DFT results

Compound; Theory; ΔE_mix vs. F-43m GaN and F-43m AlN [meV per atom]
CuAu-ordered AlGaN2; LDA; 1.875